{"formula": "W₄S₇Se", "sg": "Cm", "xc": "r2SCAN+D3(BJ)", "formation energy per atom [eV/atom]": -0.9}
{"formula": "Ca₄Ag₃AuAs₄", "sg": "Imm2", "xc": "LDA", "remark": "doubtful: it includes the strain energy of another functional's geometry", "formation energy per atom [eV/atom]": -0.8}
{"formula": "PdAlO2", "sg": "P63/mmc", "xc": "HSE06", "remark": "doubtful: it includes the strain energy of another functional's geometry", "formation energy per atom [eV/atom]": -2.1}
{"formula": "HfZrPtS₆", "sg": "Cm", "xc": "rVV10", "formation energy per atom [eV/atom]": -1.2}
{"formula": "Ti₃In", "sg": "P4/mmm", "xc": "HSE06", "remark": "doubtful: it includes the strain energy of another functional's geometry", "formation energy per atom [eV/atom]": -0.1}
{"formula": "TiTaZnC", "sg": "R3m", "xc": "LDA", "remark": "doubtful: it includes the strain energy of another functional's geometry", "formation energy per atom [eV/atom]": -0.5}
{"formula": "LiMgSeCl", "sg": "R3m", "xc": "r2SCAN", "formation energy per atom [eV/atom]": -1.7}
{"formula": "Sr2AuN", "sg": "R-3m", "xc": "SCAN", "remark": "doubtful: it includes the strain energy of another functional's geometry", "formation energy per atom [eV/atom]": -0.8}
{"formula": "MoWGe₂Si₂", "sg": "C2/m", "xc": "PBEsol+SOC", "remark": "doubtful: it includes the strain energy of another functional's geometry", "formation energy per atom [eV/atom]": -0.3}
{"formula": "Sn₂Ge₂Te₃Se₅", "sg": "P1", "xc": "HSE06", "remark": "doubtful: it includes the strain energy of another functional's geometry", "formation energy per atom [eV/atom]": -0.2}
{"formula": "Hf2TiSe6", "sg": "R-3", "xc": "rVV10", "formation energy per atom [eV/atom]": -1.2}
{"formula": "SrLiO₂", "sg": "P4/mmm", "xc": "r2SCAN", "formation energy per atom [eV/atom]": -2.0}
{"formula": "WNi2", "sg": "Immm", "xc": "vdW-DF-C09", "formation energy per atom [eV/atom]": -0.1}
{"formula": "Sc₂IrAg", "sg": "P4/mmm", "xc": "OFR2", "formation energy per atom [eV/atom]": -0.7}
{"formula": "YHfAg₄", "sg": "Cmmm", "xc": "optB88-vdW", "remark": "doubtful: it includes the strain energy of another functional's geometry", "formation energy per atom [eV/atom]": -0.2}
{"formula": "Sb₃Se₂", "sg": "R3̄m", "xc": "PET-OMAD-S (machine-learned potential)", "formation energy per atom [eV/atom]": -0.2}
{"formula": "BaNi₂Si₂", "sg": "C2/m", "xc": "optB86b-vdW", "formation energy per atom [eV/atom]": -0.6}
{"formula": "YCo2SiSb", "sg": "I4mm", "xc": "r2SCAN", "formation energy per atom [eV/atom]": -0.6}
{"formula": "SrCa2Ag", "sg": "P4mm", "xc": "PET-OMat-S (machine-learned potential)", "formation energy per atom [eV/atom]": -0.1}
{"formula": "Ti₂InP", "sg": "P6₃/mmc", "xc": "PBEsol", "formation energy per atom [eV/atom]": -0.8}
{"formula": "Rb₂CaCl₂I₂", "sg": "I4/mmm", "xc": "r2SCAN", "formation energy per atom [eV/atom]": -2.2}
{"formula": "CdHe₂HfF₆", "sg": "Fm3̄m", "xc": "HSE06", "formation energy per atom [eV/atom]": -2.7}
{"formula": "AuInAg₂", "sg": "P4/mmm", "xc": "MS2", "formation energy per atom [eV/atom]": 0.0}
{"formula": "Rb2HgGeSe4", "sg": "I-4", "xc": "LDA", "formation energy per atom [eV/atom]": -0.7}